Simulation summary

Compound & System & Method & Remark & Shift of the conduction band minimum on doping, referenced to the host atomic cores [eV] & Band-unfolding weight of the CBM state [%] & Calcium character of the conduction band edge [%] & CBM exchange splitting ΔE$_{ex}$ (minority − majority) [eV] \\
\hline
GaN (space group P63mc) doped with 1.2×10²¹ cm⁻³ Ca (2.78% of the Ga sublattice) & periodic array of neutral dopants, at the undoped r2SCAN lattice, no spin-orbit coupling & TASK on r²SCAN geometries & not checked against measurements; its carriers are neither clearly free nor bound & 0.085 & 96 & 0.2 & 0.011 \\